Simulation summary

According to ωB97M-V/SMD//B3LYP-D4 with no outer waters, [Au(H2O)4]^3+ + C3H3N2^- <=> [Au(C3H4N2)(OH)(H2O)2]^2+ + H2O (aqueous) (ligand, in any protonation state: imidazole) (remark: this method missed its lab check; the method's mean absolute error on like measurements is 8.1 log units) has a log10 of the binding constant at 25 °C of 54.5 and a standard Gibbs energy of reaction at 25 °C of -311.4 kJ/mol.
At the r²SCAN-D4/SMD//B3LYP-D4 with 12 explicit outer waters level, the aqueous equilibrium [ZrF6]²⁻ + F⁻ ⇌ [ZrF7]³⁻ (remark: the same calculation in ωB97M-V/SMD missed its lab check; the method's mean absolute error on like measurements is 1.9 log units) shows a log10 of the binding constant at 25 °C of -4.8.
According to PBE0-D3(BJ)/SMD//B3LYP-D4 with 12 explicit outer waters, the aqueous equilibrium [Ce(H2O)9]⁴⁺ + F⁻ ⇌ [CeF(H2O)7]³⁺ + 2 H2O (remark: the same calculation in ωB97M-V/SMD missed its lab check; the method's mean absolute error on like measurements is 2.2 log units) has a log10 of the binding constant at 25 °C of 9.2.
At the r²SCAN-D4/SMD//B3LYP-D4 with no outer waters level, Fe(CN)3(H2O)3(aq) + CN⁻ = Fe(CN)4(H2O)2⁻ + H2O (ligand, in any protonation state: cyanide) (remark: the same calculation in ωB97M-V/SMD missed its lab check; the method's mean absolute error on like measurements is 8.8 log units) shows a log10 of the binding constant at 25 °C of 15.8.
At the r²SCAN-D4/SMD//B3LYP-D4 with no outer waters level, the complexation equilibrium [Mg(H2O)6]²⁺ + HPO4²⁻ ⇌ [Mg(HPO4)(H2O)5] + H2O in water (ligand, in any protonation state: phosphate) (remark: the same calculation in ωB97M-V/SMD missed its lab check; the method's mean absolute error on like measurements is 8.8 log units) shows a log10 of the binding constant at 25 °C of 12.0.
According to ωB97M-V/C-PCM//B3LYP-D4 with no outer waters, the aqueous equilibrium [Ru(NH3)3(H2O)3]²⁺ + NH3 ⇌ [Ru(NH3)4(H2O)2]²⁺ + H2O (remark: the same calculation in ωB97M-V/SMD missed its lab check) has a log10 of the binding constant at 25 °C of 6.7.
According to PBE0-D3(BJ)/SMD//B3LYP-D4 with 12 explicit outer waters, the aqueous equilibrium [Fe(H2O)6]³⁺ + C2H7NO ⇌ [Fe(C2H7NO)(H2O)5]³⁺ + H2O (ligand, in any protonation state: ethanolamine) (remark: the same calculation in ωB97M-V/SMD missed its lab check; the method's mean absolute error on like measurements is 2.2 log units) has a log10 of the binding constant at 25 °C of 5.7.
At the r²SCAN-D4/SMD//B3LYP-D4 with no outer waters level, the aqueous equilibrium [Ni(H2O)6]²⁺ + H2PO4⁻ ⇌ [Ni(H2PO4)(H2O)5]⁺ + H2O (ligand, in any protonation state: phosphate) (remark: the same calculation in ωB97M-V/SMD missed its lab check; the method's mean absolute error on like measurements is 8.8 log units) shows a log10 of the binding constant at 25 °C of 6.7.
At the r²SCAN-D4/SMD//B3LYP-D4 with 12 explicit outer waters level, the aqueous equilibrium [Ag(H2O)4]⁺ + C2H2N3⁻ ⇌ [Ag(C2H2N3)(H2O)] + 3 H2O (ligand, in any protonation state: 1,2,4-triazole) (remark: the same calculation in ωB97M-V/SMD missed its lab check; the method's mean absolute error on like measurements is 1.9 log units) shows a log10 of the binding constant at 25 °C of 6.2.
According to ωB97M-V/C-PCM//B3LYP-D4 with no outer waters, the aqueous equilibrium [Zn(H2O)6]²⁺ + C6H5O3⁻ ⇌ [Zn(C6H5O3)(H2O)4]⁺ + 2 H2O (ligand, in any protonation state: maltolate) (remark: the same calculation in ωB97M-V/SMD missed its lab check) has a log10 of the binding constant at 25 °C of 19.8.
At the ωB97M-V/SMD//B3LYP-D4 with no outer waters level, the formation of [Pb(HO2)(H2O)4]⁺ from [Pb(H2O)6]²⁺ and HO2⁻ with release of 2 H2O in aqueous solution (ligand, in any protonation state: peroxide) (remark: this method missed its lab check; the method's mean absolute error on like measurements is 8.1 log units) shows a log10 of the binding constant at 25 °C of 11.7 and a standard Gibbs energy of reaction at 25 °C of -67.0 kJ/mol.
According to r²SCAN-D4/SMD//B3LYP-D4 with no outer waters, [In(H2O)6]³⁺(aq) + CO3²⁻(aq) ⇌ [In(HCO3)(OH)(H2O)4]⁺(aq) + H2O (ligand, in any protonation state: carbonate) (remark: the same calculation in ωB97M-V/SMD missed its lab check; the method's mean absolute error on like measurements is 8.8 log units) has a log10 of the binding constant at 25 °C of 29.1.
According to ωB97M-V/SMD//B3LYP-D4 with 12 explicit outer waters, the complexation equilibrium [Mn(H2O)6]²⁺ + C2H2N3⁻ ⇌ [Mn(C2H2N3)(H2O)5]⁺ + H2O in water (ligand, in any protonation state: 1,2,4-triazole) (remark: this method missed its lab check; the method's mean absolute error on like measurements is 1.8 log units) has a log10 of the binding constant at 25 °C of 3.6 and a standard Gibbs energy of reaction at 25 °C of -20.6 kJ/mol.
According to ωB97M-V/SMD//B3LYP-D4 with no outer waters, the complexation equilibrium [SnCl2(H2O)4]²⁺ + Cl⁻ ⇌ [SnCl3(H2O)3]⁺ + H2O in water (remark: this method missed its lab check; the method's mean absolute error on like measurements is 8.1 log units) has a log10 of the binding constant at 25 °C of 17.6 and a standard Gibbs energy of reaction at 25 °C of -100.5 kJ/mol.
According to ωB97M-V/C-PCM//B3LYP-D4 with no outer waters, the conversion of aqueous [Au(H2O)2]⁺ and NO3⁻ into dissolved [Au(NO3)(H2O)] plus H2O (ligand, in any protonation state: nitrate) (remark: the same calculation in ωB97M-V/SMD missed its lab check) has a log10 of the binding constant at 25 °C of 6.0.
At the ωB97M-V/SMD//B3LYP-D4 with 12 explicit outer waters level, C5H7O2⁻ binding to [Ag(H2O)4]⁺ in water to give [Ag(C5H7O2)(H2O)2] with release of 2 H2O (ligand, in any protonation state: acetylacetonate) (remark: this method missed its lab check; the method's mean absolute error on like measurements is 1.8 log units) shows a log10 of the binding constant at 25 °C of 2.2 and a standard Gibbs energy of reaction at 25 °C of -12.6 kJ/mol.
According to ωB97M-V/SMD//B3LYP-D4 with no outer waters, the reaction [Mn(H2O)6]²⁺ + C6H5O7³⁻ ⇌ [Mn(C6H5O7)(H2O)4]⁻ + 2 H2O in aqueous solution (ligand, in any protonation state: citrate) (remark: this method missed its lab check; the method's mean absolute error on like measurements is 8.1 log units) has a log10 of the binding constant at 25 °C of 14.7 and a standard Gibbs energy of reaction at 25 °C of -83.9 kJ/mol.
At the PBE0-D3(BJ)/SMD//B3LYP-D4 with 12 explicit outer waters level, [Fe(H2O)6]^3+ + C2H2N3^- <=> [Fe(C2H3N3)(OH)(H2O)4]^2+ + H2O (aqueous) (ligand, in any protonation state: 1,2,3-triazole) (remark: the same calculation in ωB97M-V/SMD missed its lab check; the method's mean absolute error on like measurements is 2.2 log units) shows a log10 of the binding constant at 25 °C of 6.3.
According to r²SCAN-D4/SMD//B3LYP-D4 with 12 explicit outer waters, the complexation equilibrium [Co(H2O)6]²⁺ + CHO2⁻ ⇌ [Co(CHO2)(H2O)5]⁺ + H2O in water (ligand, in any protonation state: formate) (remark: the same calculation in ωB97M-V/SMD missed its lab check; the method's mean absolute error on like measurements is 1.9 log units) has a log10 of the binding constant at 25 °C of 3.5.
According to ωB97M-V/C-PCM//B3LYP-D4 with no outer waters, the formation of [Ni(C2H4NO2)(H2O)4]⁺ from [Ni(H2O)6]²⁺ and C2H4NO2⁻ with release of 2 H2O in aqueous solution (ligand, in any protonation state: glycinate) (remark: the same calculation in ωB97M-V/SMD missed its lab check) has a log10 of the binding constant at 25 °C of 20.0.
At the r²SCAN-D4/SMD//B3LYP-D4 with no outer waters level, the complexation reaction [Cu(H2O)4]⁺ + SO3²⁻ → [Cu(SO3)(H2O)]⁻ + 3 H2O in water (ligand, in any protonation state: sulfite) (remark: the same calculation in ωB97M-V/SMD missed its lab check; the method's mean absolute error on like measurements is 8.8 log units) shows a log10 of the binding constant at 25 °C of 17.9.
At the ωB97M-V/SMD//B3LYP-D4 with no outer waters level, the aqueous equilibrium [Cu(H2O)6]²⁺ + HS⁻ ⇌ [Cu(HS)(H2O)4]⁺ + 2 H2O (ligand, in any protonation state: sulfide) (remark: this method missed its lab check; the method's mean absolute error on like measurements is 8.1 log units) shows a log10 of the binding constant at 25 °C of 16.1 and a standard Gibbs energy of reaction at 25 °C of -91.6 kJ/mol.
According to r²SCAN-D4/SMD//B3LYP-D4 with no outer waters, the formation of [Cu(C3H6NO3)(H2O)4]⁺ from [Cu(H2O)6]²⁺ and C3H6NO3⁻ with release of 2 H2O in aqueous solution (ligand, in any protonation state: L-serinate) (remark: the same calculation in ωB97M-V/SMD missed its lab check; the method's mean absolute error on like measurements is 8.8 log units) has a log10 of the binding constant at 25 °C of 19.9.
At the ωB97M-V/SMD//B3LYP-D4 with no outer waters level, the aqueous equilibrium [TaF6]⁻ + F⁻ ⇌ [TaF7]²⁻ (remark: this method missed its lab check; the method's mean absolute error on like measurements is 8.1 log units) shows a log10 of the binding constant at 25 °C of 8.5 and a standard Gibbs energy of reaction at 25 °C of -48.6 kJ/mol.